At the HSEsol level, MgZrPd2 (P4/mmm) shows a DOS near EF (about ±0.2 eV) of 0.554 states/eV per atom and an average vF of 5.376 10⁵ m/s.
At the MACE-MPA-0 (machine-learned potential) level, a (100)-oriented surface of Co2NiAl (I-4m2) (d_slab = 3.6 Å) shows a specific surface energy of 2.19 J/m^2.
At the DFT-PBEsol level, a (11-20)-oriented surface of CdGaAsS (R3m) (d_slab = 16.2 Å) shows an EA of 4.23 eV.
According to r2SCAN+SOC, a (100)-oriented surface of PtAgCu2 (I4/mmm) (d_slab = 8.0 Å) (remark: doubtful) has a DOS near EF (about ±0.2 eV) of 0.374 states/eV per atom.
At the DFT (r2SCAN) level, Zn substituting for Al (8-fold site) in RuRh2Al3 (P4/mmm) (1 in 12) shows a ΔE_sub of 1.37 eV.
At the hybrid DFT (HSE06) level, a (101)-oriented surface of RhSn2 (I4/mcm) (d_slab = 8.5 Å) (remark: doubtful: it includes the strain energy of another functional's geometry) shows a specific surface energy of 0.89 J/m^2.
At the MACE-MPA-0 (machine-learned potential) level, VPt3Zn2 (P4/mmm) (remark: without LO-TO splitting) shows a highest-frequency Γ mode without LO–TO splitting of 233 cm^-1.
At the PET-MAD-S 1.6 (machine-learned potential) level, an indium dopant on an antimony site in Ca5Sb3 (P63/mcm) (on 1 of 12 sublattice sites) shows a ΔE_sub of 1.86 eV.
According to PET-OMat-S (machine-learned potential), TaIrCo (P63/mmc) has a formation enthalpy of -0.47 eV/atom.
According to GAM, a (11-20)-oriented surface of MgSc2N (P63/mmc) (d_slab = 8.0 Å) has a DOS near EF (about ±0.2 eV) of 1.022 states/eV per atom.
According to r2SCAN+rVV10, Y2GaSi2 (P4/mbm) has a DOS near EF (about ±0.4 eV) of 0.335 states/eV per atom.
At the HSE06+D3 level, ZrP2O6F2 (P-3m1) shows a cell volume per atom of 14.0 Å³/atom.